Calculated properties

According to r2SCAN+rVV10, an unsupported (101) nanosheet comprising 8 cationic layers of orthorhombic Pbcn-HfO2 (hkl relative to a 4.9 Å × 5.7 Å × 5.2 Å cell, unpassivated) (remark: this method missed its lab check) has an expansion (+) or contraction (−) of the 1–2 cation layer spacing relative to bulk (numbering starts at the outermost layer, both faces averaged) of -35.2 %, an expansion (+) or contraction (−) of the 2–3 cation layer spacing relative to bulk (numbering starts at the outermost layer, both faces averaged) of 19.2 %, an expansion (+) or contraction (−) of the 3–4 cation layer spacing relative to bulk (numbering starts at the outermost layer, both faces averaged) of -8.4 % and an expansion (+) or contraction (−) of the 4–5 cation layer spacing relative to bulk (numbering starts at the outermost layer, both faces averaged) of 7.1 %.
According to LAK + Landauer transport, nickel replacing aluminum at an asymmetric Σ27 (1 -4 1)/(-11 -4 5) grain boundary with 35.4° misorientation in CsCl-structured NiAl (1.92 antisites per square nanometer, most stable of the structures examined) (remark: the same calculation in r2SCAN missed its lab check on pure metals' clean boundaries; includes any change in the boundary's own structure) has an increase in resistance-area product over the clean boundary of 0.107 fΩ m².
At the optB88-vdW//rev-vdW-DF2 level, Ta(HN(CH3)2)(N(CH3)2)2(NH) adsorbed on N-terminated ε-TaN(10-11) (remark: the same calculation in rev-vdW-DF2 missed its lab check) shows a formation energy taking Ta(s), CH4(g), NH3(g) and H2(g) as the reference states of -0.38 eV.
At the ωB97M-V/C-PCM//B3LYP-D4 level, the aqueous oxidation of the Si-Si bond of Si(SiH3)2(OH)-SiH3 (a cluster model of silicon) by H2O2 with NH3 (3 further explicit waters, etchant at 1 mol/L, its parts already together, multistep oxidation) (remark: this method missed its lab check; the change with temperature is unreliable) shows a log10 of the Eyring rate constant per bond (s⁻¹) at 80 °C and 1 M preassociated etchant of 2.6.
According to DD-RSH-CAM, As_Se in 2H-tungsten diselenide [P6_3/mmc] (remark: this method missed its lab check) has a highest thermodynamically stable charge state of 0.00 e and a lowest stable charge state of -1 e.
At the B3LYP-D4/C-PCM level, the first intermediate in the aqueous cleavage of the Si-O bond of Si(OH)2-O in the ring Si(OH)2O(SiH2O)4 (a cluster model of SiO2) by H3PO4 (3 further explicit waters, etchant at 1 mol/L, associative path; at this point: adduct) shows a d(Si–O) for the bond to the leaving group of 1.731 Å.
According to ωB97M-V/C-PCM//B3LYP-D4, the aqueous GeH(GeH3)2-H + HF2⁻ reaction (Ge–H scission in a cluster model of Ge) (1 further explicit water, etchant at 1 mol/L, direct path with no adduct) (remark: this method missed its lab check; the change with temperature is unreliable; with so few waters the separated reactants lie too high, so the etchant seems too reactive; ωB97M-V's barriers for Ge and SiGe are far above those from measured etch rates) has a log₁₀(k_TST/s⁻¹) per bond (80 °C, [etchant] = 1 M) of -9.2.
At the HSE06 (relaxed in HSE06) level, N-doped amorphous In-Zn-O (one N_O, In:Zn = 1:5) (at an O site with original bond lengths of 2.02, 2.04 and 2.05 Å (Zn–O) and 2.30 Å (In–O)) (remark: a learned potential made the glass; not checked against measurements, and a related check on crystals missed; one site in one model) shows a transition level ε(+1/0) measured down from the CBM of 0.30 eV, a transition level ε(0/−1) measured down from the CBM of 0.80 eV, a transition level ε(+1/−1) measured from the VBM of 1.46 eV, a transition level ε(+1/0) measured from the VBM of 1.71 eV and a transition level ε(0/−1) measured from the VBM of 1.21 eV.
According to PBEsol, the band of the Mo-N stretch of N bonded to two Al and Mo (one mode per cell) at the reacting site after the step MoO2Cl2 → MoO2Cl* + Cl* on bare AlN(10-10) (cell area 0.9 nm²) (remark: not checked against measurements; the product may have lower forms) has an out-of-plane IR intensity per cell of 150 km/mol.
According to CCSD(T)//PBE0-D3(BJ), the gas-phase reaction Ir(Me-amd)(CO)2 + NH3 → Ir(NH2)(CO)2 + HMe-amd (Me-amd: N,N'-dimethylacetamidinato) (remark: not checked against measurements) has a ΔH_rxn at 298 K of 126.0 kJ/mol.
At the r2SCAN level, Pt_Ni in dinickel silicide [Pnma] (4c nickel site, first neighbor a silicon atom 2.29 Å away) shows a relaxation volume in a 192-site supercell of 6.6 Å³, a shortest defect–Si distance of 2.39 Å and a Q_Bader(Pt), defect atom of -1.52 e.
At the CCSD(T)//PBE0-D3(BJ) level, the gas-phase reaction LuH3 → LuH2 + H (remark: not checked against measurements) shows a bond dissociation enthalpy, ΔH_298 of 304.4 kJ/mol.
According to ωB97M-V/SMD//B3LYP-D4, Ga–N bond cleavage in Ga(OH)2(H2O)-NHGa(OH)2(H2O) (a cluster model of GaN) by H2PO4⁻ in aqueous solution (plus 3 explicit H2O, etchant conc. 1 M, route beginning with attachment of the incoming group to the metal) (remark: this method missed its lab check; the metal has fewer neighbors than in many solids, so may react far more easily than its film; the metal may hold too few waters; ωB97M-V's barriers on metals are below measured ones; forms with a further bridge, which can be much lower, were left out) has an in vacuo electronic energy contribution to the free energy of activation at 25 °C of -38.2 kJ/mol, a solvation contribution to the Gibbs free energy of activation (implicit solvent, 25 °C) of 89.7 kJ/mol, a ZPE part of the Gibbs barrier (25 °C) of -1.1 kJ/mol, a thermal enthalpy contribution to the Gibbs free energy of activation at 25 °C of -3.5 kJ/mol and a −TΔS‡ at 25 °C of 10.0 kJ/mol.
At the RPBE//rev-vdW-DF2 level, an adlayer of HfCp on Si-terminated HfSi(210) (axes b < c < a) (surface cell area 1.07 nm²) (remark: not checked against measurements; a forced packing, past saturation) shows a ΔEf per adsorbate at 5.6 nm^-2 vs. Hf(s), CH4(g), H2(g), mean of 7.25 eV.
At the r2SCAN level, a dangling bond of N3≡Ga• type near the GaN(0001)/HfO2 interface (0.7 Å into the GaN from interface 1, the Ga face, (0001), of GaN against HfO2, total charge +1, reaction: Ga-H + H on an anion → bare Ga + H2) (remark: one path at one site in one model; not checked against measurements) shows an energy of the reaction's starting state measured from an isolated uncharged dangling bond, H2 in vacuum and a hole at the GaN valence-band top of -2.74 eV, a transition-state energy relative to an isolated neutral dangling bond, gas-phase H2 and a hole at the valence-band maximum of GaN of -2.04 eV and a ΔE of the final state (reference: dangling bond alone at q = 0, free H2, one hole at the GaN VBM) of -2.35 eV.
According to rev-vdW-DF2, the reaction RhO(hfac)* → Rh(hfac)* + O* on Rh(111) (hfac: hexafluoroacetylacetonate) (remark: this method missed its lab check) has an ETS − EIS, with the adsorbed reactant as initial state of 0.54 eV.
At the transition-state theory on optB88-vdW//r2SCAN+rVV10 level, the reaction MoOCl4 → MoOCl3* + Cl* on dried amorphous SiO2, with strained, exposed Si and 1.4 free OH per nm² (1.45 nm² cell, gas at 10 Pa) (remark: r2SCAN+rVV10 missed its lab check on sticking probabilities; a higher saddle may lie on the way; an upper limit; no saddle was found; one patch of a glass that a learned potential made; the slab has a lower form) shows a log10(r_net / s⁻¹) per site at 150 °C, competing reactions neglected of 4.2, a log10(r_net / s⁻¹) per site at 250 °C, competing reactions neglected of 4.2, a log10(r_net / s⁻¹) per site at 350 °C, competing reactions neglected of 4.1 and a log10(r_net / s⁻¹) per site at 450 °C, competing reactions neglected of 4.1.
According to r2SCAN, Pca2₁ HfO2 with 12.5% Te on the cation sites (stress-free, Hf28Te4O64 SQS supercell, one configuration) has a mean static relative permittivity at constant strain of 26.9, a static dielectric tensor component ε11 at fixed strain, with 1 along the long axis a of 29.3, a static dielectric constant along b at fixed strain of 27.1 and an εc at fixed strain (static, polar axis) of 24.3.
According to r2SCAN, an O atom (bonded to 1 In and 2 Ga; 2.76 Å from the defect) at interstitial H (charge -1; as H on metal; nearest metals In at 1.9 Å, In at 2.0 Å, In at 2.8 Å, In at 3.1 Å and In at 3.4 Å) in amorphous In-Ga-Zn oxide (In:Ga:Zn = 2:2:1) (remark: not checked against measurements; a learned potential made the glass; usually not the lowest form at this charge; without the cell's charged background, about 0.2 eV higher per unit of positive charge; with the core hole its sign may differ) has an O 1s XPS binding energy shift (initial-state approximation) referenced to the mean of all O sites in the defect-free film of 0.04 eV and an initial-state chemical shift of the O 1s XPS binding energy from the same atom's defect-free value of -0.17 eV.
At the HSE06 on r2SCAN+rVV10 geometries level, Sc-doped monoclinic ZrO2 (P21/c) with Sc on 6.25% of cation sites and charge-compensating vacancies on 1.56% of O sites (in-plane lattice fixed to the polar phase's (001) plane at -2% biaxial strain, most stable orientation of this phase, one Zr30Sc2O63 special quasirandom structure) (remark: not checked against measurements) shows a calculated band gap (counting any defect levels) of 5.06 eV.
At the r2SCAN+rVV10//rev-vdW-DF2 level, NO adsorbed on silicon-terminated CoSi2(111) after deposition of 16.1 at./nm² of silicon (surface cell area 1.12 nm²) (remark: the same calculation in rev-vdW-DF2 missed its lab check on clean surfaces) shows an adsorption energy E_ads (negative = bound) of -1.10 eV and a weakening of adsorption relative to the clean surface (positive if weaker) of 0.60 eV.
At the PBE0-D3(BJ)//ωB97X-D3(BJ) level, the RhCl(CO)2·(CH3)3CNH2 adduct preceding gas-phase protolysis to Rh((CH3)3CNH)(CO)2 and HCl (2S+1 = 1) (remark: not checked against measurements) shows an enthalpy change from the free reactants at 298 K of -170.0 kJ/mol.
At the r2SCAN+rVV10 level, Cu_3 on Cl-terminated Si(100)-(2×1), one Cl per dimer atom (lowest-energy structure found, unreacted with the surface) (remark: this method missed its lab check; an atom lies within the surface; rests on an intact structure that is metastable against reacting with the surface; the flat form isn't level) shows an energy gain per atom on clustering of isolated adatoms (positive if clustering is favourable) of 0.54 eV, an energy cost of splitting off one atom as an isolated adatom of 0.94 eV, an E/atom above the bulk metal of 1.38 eV and a mean adsorption energy per atom relative to free atoms (positive = exothermic) of 2.75 eV.
At the optB88-vdW//r2SCAN+rVV10 level, the reaction BuSH → SBu* + H* (by S-H scission; BuSH = butanethiol) on clean Ta(110) surface (1.23 nm² supercell) (remark: not checked against measurements) shows an annealed-surface reaction energy, separated reactants to adsorbed products of -4.13 eV.
According to HISS, defect complex of an oxygen vacancy and an added hydrogen atom near the a-Al2O3/a-In3GaZn2O8 heterointerface (d_int = 0.4 Å (in a-In3GaZn2O8, from interface #1)) (remark: one site in one model; one charge is only metastable; the glass itself may hold the carrier; the passivant doesn't stay bonded at the defect; its depth differs with its charge; the same calculation in HSE06 missed its lab check) has a (+3/+1) charge transition level above the VBM of amorphous In3GaZn2O8 of 3.33 eV.
At the CCSD(T)//ωB97X-D3(BJ) level, gaseous Mo(CO)2(PH3) (name: dicarbonyl(phosphine)molybdenum) (remark: not checked against measurements; a ground state's spin is unsure) shows an adiabatic ionization potential of 7.19 eV.
According to transition-state theory on optB88-vdW//r2SCAN+rVV10, the reaction [C2H5O]* + MoO2Cl2 → Cl* + [C2H5O]MoO2Cl at a full inhibitor layer of ethanol (bound by EtOH + OH* → C2H5O* + H2O; 4.1 per nm²) on a-TiO2 with a surface OH coverage of 4.1 per nm² (surface cell area 1.46 nm², p = 10 Pa) (remark: not checked against measurements; in the adsorbed product the ligand only bridges to the surface; no saddle was found; one patch of a glass that a learned potential made; the products lie above the transition state; with estimated vibrations) has a log10(r_net / s⁻¹) per site at 250 °C, competing reactions neglected of 4.1, a log10(r_net / s⁻¹) per site at 400 °C, competing reactions neglected of 4.1 and a log10(r_net / s⁻¹) per site at 550 °C, competing reactions neglected of 4.0.
According to CCSD(T)//ωB97X-D3(BJ), the gas-phase dissociative electron attachment e⁻ + BMe2(NH3) → BMe2⁻ + NH3 (remark: not checked against measurements) has a thermochemical reaction threshold ΔE(0 K) of 0.66 eV.
At the r2SCAN+rVV10 level, the reaction N2H4(g) → NH2* + NH2* (dissociative adsorption; NH2 goes to the N rest atom and NH2 to the Ga adatom) at an adatom and the nearest rest atom (bare Ga and bare N) on clean (2×2)-reconstructed GaN(000-1) with gallium adatoms (1.05 nm² surface cell) shows a N-N bond length of the newly formed bond in the product of 1.48 Å and a d(N-Ga) of the new bond, product of 1.84 Å.
According to r2SCAN+rVV10, the reaction O-H* + AlMe2(OiPr) → O-AlMe2* + iPrOH (AlMe2(OiPr) = isopropoxodimethylaluminium) at a full inhibitor layer of aniline (bound by aniline + OH* → C6H6N* + H2O; 4.5 per nm²), less one molecule per cell, on a-Al2O3 with a surface OH coverage of 7.2 per nm² (1.11 nm² supercell) (remark: an unconfirmed saddle; one patch of a glass that a learned potential made; the slab has a lower form) has a TS H···O distance, shorter reacting contact of 1.18 Å, a TS H···O distance, longer reacting contact of 1.29 Å, a transition-state Al···O separation, minimum of 3 reacting pairs of 1.83 Å and a reacting aluminum–oxygen distance at the transition state, longest of 3 of 2.78 Å.
According to CCSD(T)//ωB97X-D3(BJ), the gas-phase dissociative ionization e⁻ + Si(nPr)Cl → SiCl⁺ + nPr + 2 e⁻ (remark: not checked against measurements) has a thermochemical reaction threshold ΔE(0 K) of 10.28 eV.
At the transition-state theory on CCSD(T)//PBE0-D3(BJ) level, the gas-phase reaction AsH2(vinyl) → AsH3 + C2H2 (remark: not checked against measurements) shows a log10 k_uni (s⁻¹) in the high-pressure limit at 200 °C of -27.6, a log10 k_uni (s⁻¹) in the high-pressure limit at 300 °C of -20.5 and a log10 k_uni (s⁻¹) in the high-pressure limit at 400 °C of -15.4.